According to r2SCAN with a full core hole, an O atom (neighbours Ga at 1.83 Å (which has 4 O), In at 2.08 Å (5 O), Zn at 2.18 Å (4 O), In at 2.36 Å (6 O)) in underdense amorphous InGaZnO4 of density 5.24 g/cm³ (melt-quench model no. 3, without defects, 1 eV smearing, energy calibration from the experimental ZnO peak position) (remark: such values missed their lab check; a learned potential made the glass) has an onset of the O K-edge absorption (where the cross-section reaches 0.25 Mb) of 531.92 eV, a centroid of the O K-edge absorption (over 528 to 548 eV) of 538.60 eV, a peak energy of the O K-edge absorption (1st of 3 peaks) of 533.9 eV, a peak energy of the O K-edge absorption (2nd of 3 peaks) of 538.4 eV and a peak energy of the O K-edge absorption (3rd of 3 peaks) of 544.7 eV.